First-principles data

YNiS3 (space group Pnma) by GGA-PBEsol → formation energy -1.2 eV per atom
Pb6S2SeTe3 (space group C2/m) by DFT-LDA (remark: doubtful: it includes the strain energy of another functional's geometry) → formation energy -0.4 eV per atom
Zr6CrSb2 (space group P-62m) by GGA-PBEsol → formation energy -0.5 eV per atom
Sn2BiSbSe2S3 (space group Cm) by r²SCAN → formation energy -0.3 eV per atom
MoCr3B4 (space group Pm) by RPA@PBEsol (remark: doubtful: it includes the strain energy of another functional's geometry) → formation energy -0.5 eV per atom
Sn4Cd4Te3Se5 (space group Cmm2) by rev-vdW-DF2 → formation energy -0.3 eV per atom
In4Al3Sb7 (space group R3m), ordered R3m structure with 43% unlike-atom pairs by HSE → formation energy -0.2 eV per atom
SnGe5SeTe5 (space group Pm) by PET-OMat-S (machine-learned potential) → formation energy -0.1 eV per atom